At the HSE06 level, Tl2TeBr (Cmcm) shows a computed band gap with spin-orbit coupling of 0.00 eV.

According to r2SCAN, SrCaSn2O6 (Pmc21) has a bulk over shear modulus of 1.88, a longitudinal sound speed of 6.84 km/s, a transverse sound speed of 3.81 km/s, a mean sound speed of 4.24 km/s, a Debye temperature of 540 K and a minimum lattice thermal conductivity of 1.5 W/(m K).

According to r2SCAN+rVV10, Li2InAlTe4 (I-4) has a computed least direct gap with spin-orbit coupling of 2.10 eV.

According to r2SCAN + spin-orbit coupling, C15H16N4O (P-1) has a r2SCAN gap with the coupling of 3.31 eV.

According to r2SCAN, K3Y2BiO6 (C2/m) has an electron mass (at 10° from [101]) of 2.3 m_e, an electron mass (along b) of 7.8 m_e and an electron mass (at 15° from [10−1]) of 9.4 m_e.

At the r2SCAN level, K2GePoO6 (R3) shows an energy above hull of 42 meV/atom, a cohesive energy of 3.93 eV/atom, a density of 5.01 g/cm³ and a formation energy with spin-orbit coupling of -1.377 eV/atom.

According to r2SCAN+rVV10, Rb3Nb2Br9 (P63/mmc) has a density of 4.39 g/cm³.

According to r2SCAN, Ca3(BO3)As (P63/mmc) has an electron density of states mass of 0.54 m_e, an effective density of conduction states at 300 K of 1e+19 per cm³, a distance to the next conduction band of 0.14 eV, a hole mass of 2.2 m_e, a hole density of states mass of 4.3 m_e and an effective density of valence states at 300 K of 2.3e+20 per cm³.

At the r2SCAN+U level, MnSnSb2O8 (Cmmm) shows a sizes of spin moments (with spin-orbit coupling, Mn) of 4.18 μB.

According to r2SCAN, PdPt3Ga4 (R3) has a mean Bader basin volume (Pd) of 16.2 Å³, a mean Bader basin volume (Pt) of 19.0 Å³ and a mean Bader basin volume (Ga) of 11.4 Å³.

At the r2SCAN level, B2 zirconium cobalt (Pm-3m) shows a nearest neighbours (Zr–Co) of 2.78 Å.

According to r2SCAN+rVV10, KBr2F (P4/mmm) has a mean Bader basin volume (K) of 20.8 Å³, a mean Bader basin volume (Br) of 34.3 Å³ and a mean Bader basin volume (F) of 15.2 Å³.